crystal; case; method; remark; result
clean Rh(111); band of the Al-Cl stretch of Cl bonded to Al and Rh (one mode per cell) at the reacting site after the step AlCl3 → AlCl2* + Cl*, cell area 1.0 nm²; rev-vdW-DF2; "not checked against measurements; the product may have lower forms"; IR intensity per cell with the field normal to the surface 6.5 km/mol
beta-silicon nitride; defect pair of a Ge-on-Si substitution and a P-on-Si substitution (Ge_Si–P_Si), minimum-energy configuration at every charge state; DD-r2SCAN; not checked against measurements; "relaxation volume for q = -1, EF at the VBM 5.7 Å³; relaxation volume at charge -1, Fermi level at the bottom of the conduction band 3.5 Å³; ∂E^f/∂ε_biax, (001) plane, tensile ε > 0, q = -1, EF = VBM -270 meV/%; minimum ∂E_form/∂ε over orientations, uniaxial tension along [100] with lateral relaxation, charge state -1, Fermi level at Ev -106 meV/%; upper limit over orientations of the formation energy vs. tensile strain slope, uniaxial stress along [100], charge -1, Fermi energy at the valence band edge -27 meV/%"